Relaxed structures from a DFT study of the reaction O-H* + ZrCp(NMe2)3 → O-Zr(C5H5)(NMe2)2* + HNMe2 (first ligand exchange) on hydroxylated monoclinic HfO2(-111), with 2.3 terminal OH, 2.3 bridging OH and 2.3 H2O per nm²

They can include metastable forms and reference structures, such as a clean host or a free molecule. Learned potentials proposed many of the starting structures, and made any amorphous part.

A slab (C9H40Hf36N2O84Zr), relaxed in r2SCAN+rVV10 with the first 54 atoms held:
172
Lattice="11.8704 0 0 -4.9449 11.0328 0 0 0 32.5" pbc="T T F"
H 5.781 0.335 6.001
H 0.175 4.016 6.002
H 6.436 7.677 6
H 2.74 1.61 6.149
H 3.403 8.965 6.148
O 3.085 2.509 6.249
H 2.27 3.106 6.204
H 9.008 5.277 6.155
O -2.521 6.178 6.25
H 8.532 6.772 6.204
O 3.746 9.864 6.249
H 2.93 10.46 6.204
O 6.57 0.337 6.549
O 7.226 7.679 6.548
O 0.964 4.016 6.55
H 7.351 2.435 6.778
H 1.745 6.111 6.779
H -3.86 9.795 6.774
O 7.866 3.129 7.224
O 2.26 6.805 7.224
O -3.345 10.486 7.223
O 10.631 0.476 7.784
O 5.026 4.154 7.785
O -0.58 7.831 7.784
O 4.208 0.469 7.934
O -1.398 4.146 7.936
O 4.867 7.824 7.936
Hf 9.511 2.274 8.338
Hf 3.906 5.952 8.338
Hf -1.699 9.63 8.337
Hf 3.778 2.548 8.42
Hf -1.828 6.225 8.42
Hf 4.438 9.903 8.42
O 8.237 0.675 8.486
O 2.632 4.353 8.487
O -2.974 8.031 8.483
Hf 6.253 0.118 8.598
O 1.75 1.951 8.561
Hf 0.649 3.796 8.598
O 8.016 5.628 8.565
Hf 6.913 7.473 8.598
O 2.41 9.307 8.561
Hf 0.501 0.396 8.9
Hf 6.766 4.074 8.9
Hf 1.161 7.751 8.899
O 5.815 2.093 9.198
O 0.21 5.771 9.199
O 6.476 9.449 9.198
O -0.583 2.231 9.48
O 5.682 5.909 9.48
O 0.077 9.586 9.479
O 8.479 3.11 9.806
O 2.873 6.789 9.806
O -2.731 10.466 9.805
O 3.74 2.852 10.458
O -1.868 6.53 10.463
O 4.401 10.204 10.46
O 6.62 0.163 10.837
O 1.014 3.844 10.841
O 7.282 7.516 10.845
O 0.205 0.29 11.023
O 6.47 3.972 11.023
O 0.866 7.648 11.023
Hf 5.463 1.994 11.359
Hf -0.152 5.677 11.367
Hf 6.126 9.348 11.361
O 4.204 0.415 11.595
Hf -0.265 2.294 11.614
O -1.402 4.09 11.599
Hf 6.002 5.973 11.624
O 4.866 7.77 11.602
Hf 0.396 9.649 11.616
O 9.647 1.684 11.815
Hf 8.507 3.485 11.809
O 4.041 5.363 11.818
Hf 2.907 7.166 11.809
O -1.561 9.038 11.821
Hf -2.7 10.838 11.808
Hf 8.395 0.103 12.038
Hf 2.787 3.779 12.036
Hf -2.808 7.451 12.056
O 1.771 1.807 12.386
O 8.034 5.482 12.404
O 2.434 9.163 12.394
O 7.23 1.939 12.571
O 1.627 5.618 12.582
O -3.975 9.288 12.582
O 4.508 2.921 12.94
O 5.175 10.276 12.943
O -1.097 6.585 12.952
O -0.244 2.65 13.626
O 6.016 6.33 13.64
O 0.421 10.021 13.623
O 8.836 3.538 13.939
O 3.236 7.225 13.942
O -2.376 10.914 13.934
O 8.043 0.011 14.188
O 2.425 3.679 14.188
O -3.168 7.349 14.216
Hf 1.487 1.699 14.511
Hf 7.749 5.379 14.529
Hf 2.139 9.065 14.516
Hf 7.595 1.971 14.809
Hf 1.976 5.658 14.779
O 0.899 7.497 14.834
Hf -3.61 9.328 14.805
O 0.237 0.143 14.857
O 5.614 1.425 14.917
O 6.5 3.823 14.857
O 0.012 5.085 14.944
O 6.272 8.767 14.929
Hf 4.471 3.229 14.969
Hf -1.131 6.892 15.029
Hf 5.135 10.583 14.975
Hf -1.276 3.494 15.095
Hf 4.99 7.184 15.113
Hf -0.611 10.867 15.093
O 9.645 1.626 15.495
O 4.019 5.291 15.473
O -1.572 9.009 15.457
O 3.222 1.633 15.636
O 3.88 8.996 15.621
O 9.481 5.273 15.653
O 0.398 2.635 16.192
O 6.65 6.319 16.209
O 1.049 10.011 16.185
H 0.929 3.333 16.608
H 7.164 7.018 16.65
H 1.559 10.696 16.65
O 7.273 1.741 16.859
O 1.757 5.435 16.897
O -3.923 9.094 16.859
O -0.561 7.055 17.098
H -0.431 8.017 17.121
H 5.961 2.669 17.208
O 5.159 3.28 17.16
H 5.527 4.173 17.234
H 2.644 5.248 17.23
H 6.639 9.999 17.198
O 5.818 10.589 17.161
H 11.098 0.456 17.282
H 8.063 1.741 17.408
H -3.126 9.124 17.396
H 4.19 6.935 17.719
H 2.759 8 17.691
H -0.489 3.492 18.218
C 3.455 7.476 18.358
H -0.96 9.916 18.633
Zr 0.77 6.448 18.702
H -2.217 5.429 18.903
H -1.677 8.309 18.898
H 4.022 8.257 18.884
C -0.386 4.174 19.049
N 2.773 6.572 19.254
N 0.385 8.421 19.321
C -0.934 9.015 19.277
C -1.306 5.18 19.428
H 1.43 10.258 19.434
H 4.49 5.4 19.63
H 1.573 3.571 19.915
C 0.7 4.206 19.951
C 1.287 9.325 20.004
C 3.701 5.952 20.167
H 2.26 8.865 20.157
H -1.264 9.342 20.276
C -0.795 5.827 20.575
H 3.194 5.246 20.823
H 4.208 6.698 20.797
C 0.448 5.233 20.893
H 0.892 9.615 20.991
H -1.254 6.652 21.098
H 1.092 5.524 21.709
